Simulation summary

Ti3Nb2Al2C3 (R-3m), neutral Al vacancy, 40-atom cell / DFT-r2SCAN / density of states within about 0.4 eV of the Fermi level 0.409 states/eV per atom
Ru6IrAg (#123), neutral interstitial O atom, supercell of 32 atoms / HISS / density of states within about 0.4 eV of the Fermi level 0.773 states/eV per atom
InAl3N3As (#6), Te replacing As, 1 out of 4 / DFT-r2SCAN / density of states within about 0.4 eV of the Fermi level 0.091 states/eV per atom
ScPtGa (#157), Hg replacing Ga, 1 out of 9 / DFT-r2SCAN / density of states within about 0.4 eV of the Fermi level 0.558 states/eV per atom
Ru2InPb3 (#69) / r2SCAN+SOC / density of states within about 0.4 eV of the Fermi level 0.771 states/eV per atom
Sc6GeSe2S3 (#12) / DFT-r2SCAN / density of states within about 0.4 eV of the Fermi level 0.445 states/eV per atom
W3Si4 (#139), Zn replacing Si (10-fold site), with 5% zinc / DFT-HSE06 / density of states within about 0.4 eV of the Fermi level 0.209 states/eV per atom
Ti8Fe3CoIn4 (#1) / DFT-r2SCAN / density of states within about 0.4 eV of the Fermi level 0.777 states/eV per atom / energy of mixing from Ti2CoIn and Ti2FeIn in the C2/m structure 3.770 meV/atom
CaRhAl5 (#123) / r2SCAN+SOC / density of states within about 0.4 eV of the Fermi level 0.331 states/eV per atom
Au12In3Bi (Amm2) / DFT-PBEsol / density of states within about 0.4 eV of the Fermi level 0.283 states/eV per atom
CrB-type nickel monoboride, neutral B vacancy, supercell of 24 atoms / DFT (LDA) / density of states within about 0.4 eV of the Fermi level 0.340 states/eV per atom
Ca2IrAgC (#123), Pb replacing Ag, 1 out of 6 / DFT-HSE06 / density of states within about 0.4 eV of the Fermi level 0.289 states/eV per atom
orthorhombic copper germanium selenide, As replacing Se (next to 3 Cu and 1 Ge), 1 out of 15 / SG4 / density of states within about 0.4 eV of the Fermi level 0.248 states/eV per atom
W3Mo3Ni2 (#99), neutral Ni on the Mo site (next to 6 Mo, 4 Ni and 2 W), supercell of 32 atoms / TASK / density of states within about 0.4 eV of the Fermi level 0.771 states/eV per atom
Hf5S3Se5Te2 (#156), P replacing Se (site 2 of 5), 1 out of 15 / HSE06+D3(BJ) / density of states within about 0.4 eV of the Fermi level 0.092 states/eV per atom
ZrTiSiGe (Pm), neutral Zr-on-Ti antisite (7-fold site), 32-atom cell / DFT-PBEsol (remark: doubtful: the average over energy may be far from the value at the Fermi level itself, and can even change the other way) / density of states within about 0.4 eV of the Fermi level 0.406 states/eV per atom